Calculated properties

- cubic barium ruthenate, +2.25% [110]/[001] shear strain: revTPSS electronic density of states near the Fermi level (within about 0.2 eV) 0.362 states/eV per atom, spin polarization near the Fermi level -21.78 %, highest spin magnetic moment among all atomic sites 1.471 Bohr magnetons
- Sc2TaVAl2As2 [Pm]: GGA-PBEsol electronic density of states near the Fermi level (within about 0.2 eV) 0.368 states/eV per atom